Calculated properties

La2FePdO6 [C2/m]; r2SCAN+U; electron DOS effective mass: 1.2 m_0; conduction band effective density of states N_c at 300 K: 3.1e+19 cm^-3; energy distance to the next-lowest conduction band with the same spin orientation: 1.35 eV; energy offset to the CBM of the other spin channel: 0.48 eV; hole mass: 1.0 m_0; hole DOS effective mass: 1.2 m_0
CaIrSn₅ [P4/mmm]; r2SCAN; V_zz at the Ca nucleus: 1.32 ×10²¹ V/m²; (V_xx − V_yy)/V_zz at the Ca site: 0.00; magnitude of e²qQ/h at the Ca site: 1.31 MHz; highest pure quadrupole resonance frequency of calcium: 0.280 MHz